Simulation summary

monoclinic Zr2W3Si4 (space group No. 12)
functional: r²SCAN
density ρ: 9.856 g/cm3
average distance from each atom to its closest neighbor: 2.615 angstrom
a-axis length: 12.87 angstrom
length of lattice vector b: 4.669 angstrom
c lattice constant: 4.956 angstrom
β angle of the conventional unit cell: 106.7 degrees

rhombohedral Ta3TiC3 (11-20) (space group No. 160), 4.6 Å thin film
functional: LDA
surface energy γ: 3.9 J/m²

trigonal Mo3CrC2N2 (space group No. 164), sulfur at the nitrogen position (SN), 1/8 substitution
functional: PBEsol
remark: doubtful
substitution energy E_sub: 1.9 eV

trigonal AlIn2As2Sb (space group No. 156), neutral arsenic on the antimony site (AsSb), 24-site supercell, all Δμ = 0 relative to the elemental phases
functional: PBEsol
formation enthalpy: -0.5 eV

Cd2SeTe (space group R3m)
functional: HSE06@PBE
remark: doubtful
calculated largest eigenvalue gap in the neighborhood of the Fermi level: 1.020 eV

monoclinic ordered Ga0.2Al0.8As0.6Sb0.4 (space group No. 8), indium at the aluminum position (InAl) (next to 3 As and 1 Sb), 1/12 substitution
functional: PBE+D3(BJ)
remark: doubtful: it includes the strain energy of another functional's geometry
substitution energy E_sub: 0.4 eV

trigonal ZnHg2S3 (space group No. 156), neutral zinc vacancy (VZn), 24-site supercell, all Δμ = 0 relative to the elemental phases
functional: PET-OMat-S (machine-learned potential)
formation enthalpy: 3.4 eV

trigonal Al3In3P2Sb4 (space group No. 156)
functional: PBEsol
calculated energy gap between occupied and unoccupied states: 0.061 eV

trigonal Ga5InP6 (space group No. 156), germanium at the gallium position (GeGa) (site 3 of 5), 1/15 substitution
functional: PBEsol
remark: doubtful
total magnetic moment per cell: 0.247 Bohr magnetons
maximum local spin moment: 0.034 Bohr magnetons

trigonal Bi2Se (space group No. 164), iron at the bismuth position (FeBi) (site 3 of 4), dopant: Fe, 4.17%
functional: vdW-DF
DOS near EF (about ±0.4 eV): 0.512 states/eV per atom
spin polarisation near the Fermi level: -9.68 %
total magnetic moment per cell: 2.586 Bohr magnetons
maximum local spin moment: 2.645 Bohr magnetons

chalcopyrite In0.5Ga0.5P (110), 8.0 Å thin film
functional: PBEsol
surface energy γ: 0.8 J/m²

orthorhombic MoTiN (100) (space group No. 74), 4.1 Å thin film
functional: PBEsol
average distance from each atom to its closest neighbor: 2.008 angstrom
film thickness (nucleus to nucleus): 2.371 angstrom
shortest interatomic contact: 1.956 angstrom

hexagonal Sc3NTe3 (space group No. 189), carbon at the nitrogen position (CN), 1/4 substitution
functional: PBEsol
substitution energy E_sub: 3.7 eV

hexagonal MoTiN2 (space group No. 187), bismuth at the titanium position (BiTi), 1/9 substitution
functional: PBEsol
a-axis length: 2.884 angstrom
c lattice constant: 5.490 angstrom
average of the 6 shortest interatomic distances from the doping site: 2.365 angstrom
change in cell volume per atom: 3.764 %

trigonal CuCoBa2O6 (space group No. 164)
functional: PBEsol
ΔHf: -1.6 eV/atom

Ti2IrPdSi4 (space group Pm), neutral Pd vacancy, 32-atom cell, from the pure elements
functional: r²SCAN
formation enthalpy: 0.9 eV

rhombohedral ordered Hg0.5Zn0.5Te (11-20) (space group No. 160), 9.1 Å thin film
functional: PBE
calculated VBM–CBM gap: 1.0 eV

trigonal AlIn2AsSb2 (space group No. 156), zinc at the aluminum position (ZnAl), 1/4 substitution
functional: LDA
DOS near EF (about ±0.4 eV): 0.147 states/eV per atom

A15 Nb3Al (space group Pm-3n), Zr substituting for Nb, 1 in 24
functional: PBEsol
DOS near EF (about ±0.4 eV): 1.259 states/eV per atom

MoO3-II (space group P21/m), sheet, 1 layer
functional: rVV10
harmonic average of the effective mass of holes over crystal directions: 1.220 m_0

orthorhombic ordered Ge0.75Si0.25 (space group No. 25), antimony at the germanium position (SbGe) (site 3 of 3), in-plane biaxial strain of -3%, (100) orientation (pseudocubic {110}), 1-in-48 substitution
functional: PBEsol
calculated energy gap between occupied and unoccupied states: 0.000 eV

monoclinic VTiS4 (space group No. 10), sheet, number of layers: 2
functional: LDA
remark: doubtful
vacuum work function: 5.9 eV

orthorhombic TaMo2TiS8 (space group No. 25), arsenic at the sulfur position (AsS) (next to 1 Mo and 2 Ti), 1/32 substitution
functional: r²SCAN+D3(BJ)-ATM
DOS near EF (about ±0.4 eV): 0.453 states/eV per atom

wurtzite gallium(III) nitride (10-10) (space group No. 186), 11.2 Å thin film
functional: PBE
surface energy γ: 1.6 J/m²

In4AsSb3 (space group Amm2)
functional: PET-OMat-S+D3(BJ) (machine-learned potential)
ΔHf: -0.1 eV/atom

Ga3Sc2AlN6 (space group P31m), (10-10) surface, 9.9 Å film
functional: PBE
remark: doubtful: it includes the strain energy of another functional's geometry
surface energy γ: 1.4 J/m²

wurtzite aluminum arsenide (10-10), 10.4 Å thin film
functional: r²SCAN
electron affinity (EA): 3.7 eV
experimental value: AlAs (F-43m): electron affinity = 3.5 eV (approximate value)

monoclinic ordered WS1.5Se0.5 (space group No. 10), sheet, number of layers: 2
functional: LDA
ionization energy: 5.7 eV

Hg2Zn2Se2TeS (space group R3m), (11-20) surface, 4.3 Å film
functional: PET-OMAD-S (machine-learned potential)
surface energy γ: 0.2 J/m²

Al2BAs3 (space group P3m1), Ge substituting for B (site 2 of 2), 1 in 6
functional: PBEsol
remark: doubtful
total magnetic moment per cell: 0.253 Bohr magnetons
maximum local spin moment: 0.025 Bohr magnetons

quartz-type germania (0001), 7.6 Å thin film
functional: optB88-vdW
surface energy γ: 1.2 J/m²

trigonal SnSi5 (11-20) (space group No. 156), d_slab = 6.0 Å, hydrogen termination
functional: HSE06
calculated VBM–CBM gap: 2.1 eV